Q: What does DFT-r2SCAN give for Ta<sub>2</sub>S in Pbcm?
A: The net magnetic moment μ is 0.0 Bohr magnetons per atom.

Task: estimate the DFT-r2SCAN result for RaPt<sub>5</sub>Si<sub>12</sub> in C2/m.
Answer: net magnetic moment μ 0.0 Bohr magnetons per atom

Q: What does r2SCAN+rVV10 give for La<sub>6</sub>IrO<sub>12</sub> in R-3?
A: The net magnetic moment μ is 0.0 Bohr magnetons per atom.

Q: What does DFT-r2SCAN give for Mn<sub>4</sub>Al<sub>3</sub> in C2/m?
A: The net magnetic moment μ is 0.0 Bohr magnetons per atom.

Q: What does DFT-HSE06 give for cubic barium metastannate in Pm-3m?
A: The net magnetic moment μ is 0.0 Bohr magnetons per atom.

Task: estimate the r2SCAN+rVV10 result for Ag<sub>8</sub>Se in I4/mmm.
Answer: net magnetic moment μ 0.0 Bohr magnetons per atom

Task: estimate the r2SCAN+rVV10 result for Ca<sub>2</sub>Zn<sub>5</sub>Ge<sub>3</sub> in Ibam.
Answer: net magnetic moment μ 0.0 Bohr magnetons per atom

Q: What does DFT-r2SCAN give for W<sub>31</sub>Ag in Fm-3m?
A: The net magnetic moment μ is 0.0 Bohr magnetons per atom.

Q: What does DFT-r2SCAN give for Bi<sub>8</sub>V<sub>7</sub>MoO<sub>32</sub> in C2?
A: The net magnetic moment μ is 0.0 Bohr magnetons per atom.

Task: estimate the DFT-PBEsol result for Ca3Pt2Ga in Fd-3m.
Answer: net magnetic moment μ 0.1 Bohr magnetons per atom

Task: estimate the r2SCAN0 result for Ba<sub>7</sub>Sr<sub>8</sub>CuO<sub>16</sub> in C2/m (remark: the magnetic order is undecided).
Answer: net magnetic moment μ 0.0 Bohr magnetons per atom

Task: estimate the DFT-r2SCAN result for RbCaVO4 in P21/m.
Answer: net magnetic moment μ 0.0 Bohr magnetons per atom

Q: What does DFT-r2SCAN give for La<sub>8</sub>Ir<sub>24</sub>GaAl<sub>15</sub> in Cmm2?
A: The net magnetic moment μ is 0.0 Bohr magnetons per atom.

Q: What does revTPSS give for Ca<sub>3</sub>Pd<sub>4</sub>Bi<sub>8</sub> in Pbam?
A: The net magnetic moment μ is 0.0 Bohr magnetons per atom.

Task: estimate the DFT-r2SCAN result for Hf2NbB6 in P6/mmm.
Answer: net magnetic moment μ 0.0 Bohr magnetons per atom

Task: estimate the DFT-r2SCAN result for CaPt<sub>4</sub>Ga<sub>2</sub> in P4<sub>2</sub>/mnm.
Answer: net magnetic moment μ 0.0 Bohr magnetons per atom